Calculated properties

B2FePd [Amm2] by PW91 → DOS within ~0.2 eV of E_F 0.391 states/eV per atom, average band velocity magnitude at E_F 3.637 10⁵ m/s, near-E_F spin polarization -13.02 %, largest local spin magnetic moment μ_spin 1.502 μB
InNaO [P4/mmm], +1.5% equibiaxial strain in (110) by PBE → DOS within ~0.2 eV of E_F 0.222 states/eV per atom, strain energy 3.259 meV per atom, half-trace of the in-plane stress tensor (compression negative) 1.992 GPa
KIrIn [F-43m] by PBE → DOS within ~0.2 eV of E_F 0.808 states/eV per atom, average band velocity magnitude at E_F 3.108 10⁵ m/s
Ni2Ge [P63/mmc] by rVV10 → DOS within ~0.2 eV of E_F 0.610 states/eV per atom
Al4NPSb2 [R3m], pressure: 1 GPa by PBE → DOS within ~0.2 eV of E_F 0.136 states/eV per atom
HfN2Ti [P4/nmm] by r²SCAN → DOS within ~0.2 eV of E_F 0.376 states/eV per atom
GePt6Si2 [P-6], under uniaxial strain of -2% in the [0001] direction by PBEsol → DOS within ~0.2 eV of E_F 0.196 states/eV per atom, strain energy 1.598 meV per atom, uniaxial tensile stress (negative in compression) -1.632 GPa
CrMnTi2 [Fm-3m] by PBE → DOS within ~0.2 eV of E_F 1.613 states/eV per atom, average band velocity magnitude at E_F 3.352 10⁵ m/s
AlSb [Cmcm] by r²SCAN → DOS within ~0.2 eV of E_F 0.380 states/eV per atom, average band velocity magnitude at E_F 7.571 10⁵ m/s, total energy per atom referenced to the zinc-blende (B3) structure 269.0 meV per atom
PbVGe2 [P4/mmm] by r²SCAN → DOS within ~0.2 eV of E_F 0.458 states/eV per atom, average band velocity magnitude at E_F 5.044 10⁵ m/s, near-E_F spin polarization 16.56 %, largest local spin magnetic moment μ_spin 1.827 μB
AgCuNiSn [Pmm2], under uniaxial strain of -1.5% in the [001] direction by vdW-DF-C09 → DOS within ~0.2 eV of E_F 0.452 states/eV per atom
Cr3Mn3Pt2 [P-6m2] by PBE → DOS within ~0.2 eV of E_F 1.028 states/eV per atom
MgSb2 [P2_1/m] by PBE → DOS within ~0.2 eV of E_F 0.330 states/eV per atom
CoFeNi4Pt2 [Pmmm], +1.6% equibiaxial strain in (001) by SCAN → DOS within ~0.2 eV of E_F 0.639 states/eV per atom, near-E_F spin polarization -52.83 %, largest local spin magnetic moment μ_spin 3.256 μB
face-centered cubic Ta by LDA → DOS within ~0.2 eV of E_F 1.192 states/eV per atom, average band velocity magnitude at E_F 5.886 10⁵ m/s, E − E_bcc 291.8 meV per atom
Sr2HfRuO6 [I4/m], -1% biaxial strain in the (100) plane by PBEsol → DOS within ~0.2 eV of E_F 0.266 states/eV per atom, near-E_F spin polarization -89.55 %, largest local spin magnetic moment μ_spin 1.378 μB, strain energy 2.887 meV per atom, half-trace of the in-plane stress tensor (compression negative) -3.464 GPa